A Zn atom (bonded to 4 O and 1 H; to 3 O without the defect; 1.74 Å from the defect) at an O vacancy holding two H (charge +2; as one H on metal and a hydroxyl; the missing O was bonded to 1 Ga and 2 Zn; nearest metals Ga at 2.1 Å, Zn at 2.2 Å, Zn at 2.5 Å, Zn at 3.3 Å and Ga at 3.9 Å) in low-density amorphous structure of InGaZnO4 at 5.53 grams per cubic centimetre was studied in LAK on r2SCAN geometries (remark: such values missed their lab check; a learned potential made the glass), where its ⁶⁷Zn quadrupole coupling constant (C_Q) equals 28.2 MHz. Within r²SCAN, a Zn atom (bonded to 3 O and 1 H; to 4 O without the defect; 1.66 Å from the defect) at interstitial H (charge -1; as H on metal; nearest metals Zn at 1.6 Å, Zn at 1.7 Å, Zn at 2.7 Å, Zn at 2.7 Å and Zn at 2.8 Å) in amorphous oxide of In and Zn in the atomic ratio 1:5 (remark: such values missed their lab check; a learned potential made the glass; usually not the lowest form at this charge) is found to have a ⁶⁷Zn quadrupole coupling constant (C_Q) of 20.2 MHz and an electric field gradient asymmetry parameter of 0.63. Within r²SCAN, a Zn atom (bonded to 4 O; 2.92 Å from the defect) at interstitial H (charge +1; as a hydroxyl; nearest metals Zn at 2.5 Å, Zn at 2.7 Å, In at 2.7 Å, Zn at 2.7 Å and Ga at 2.8 Å) in amorphous In-Ga-Zn-O (In:Ga:Zn = 1:3:6) (remark: such values missed their lab check; a learned potential made the glass; includes a lasting rearrangement of the glass) is found to have a ⁶⁷Zn quadrupole coupling constant (C_Q) of 21.3 MHz and an electric field gradient asymmetry parameter of 0.66. Within r²SCAN, a Zn atom (bonded to 3 O and 1 H; to 4 O without the defect; 1.66 Å from the defect) at an O vacancy holding one H (charge +1; as H on metal; the missing O was bonded to 1 In and 3 Zn; nearest metals Zn at 1.7 Å, In at 2.1 Å, Zn at 2.2 Å, Zn at 2.5 Å and Zn at 3.1 Å) in amorphous In-Zn oxide (In:Zn = 1:3) (remark: such values missed their lab check; a learned potential made the glass) is found to have a ⁶⁷Zn quadrupole coupling constant (C_Q) of 15.0 MHz and an electric field gradient asymmetry parameter of 0.55. A Zn atom (neighbours O at 1.98, 1.99, 2.15 and 2.16 Å; H at 1.74 Å; nearest metal Zn at 2.60 Å; 1.74 Å from the defect) at interstitial H (charge -1; as H on metal; nearest metals Zn at 1.7 Å, Zn at 1.7 Å, Zn at 1.8 Å, In at 2.9 Å and Zn at 3.3 Å) in amorphous In-Ga-Zn-O (In:Ga:Zn = 5:1:6) was studied in LAK on r2SCAN geometries (remark: such values missed their lab check; a learned potential made the glass; usually not the lowest form at this charge; includes a lasting rearrangement of the glass), where its ⁶⁷Zn quadrupole coupling constant (C_Q) equals 14.3 MHz and its electric field gradient asymmetry parameter equals 0.68. Within LAK on r2SCAN geometries, a Zn atom (bonded to 4 O; 3.97 Å from the defect) at an O vacancy (charge +2; the missing O was bonded to 2 In and 2 Zn; nearest metals Zn at 2.1 Å, In at 2.1 Å, In at 2.5 Å, Zn at 2.7 Å and Zn at 3.3 Å) in amorphous In-Ga-Zn-O (In:Ga:Zn = 1:1:2) (remark: such values missed their lab check; a learned potential made the glass) is found to have a ⁶⁷Zn quadrupole coupling constant (C_Q) of -18.9 MHz. Within LAK on r2SCAN geometries, a Zn atom (bonded to 4 O at 1.92 to 2.03 Å) in amorphous In-Ga-Zn-O (In:Ga:Zn = 1:3:2) (defect-free, quenched sample 7) (remark: such values missed their lab check; a learned potential made the glass) is found to have a ⁶⁷Zn quadrupole coupling constant (C_Q) of 25.3 MHz.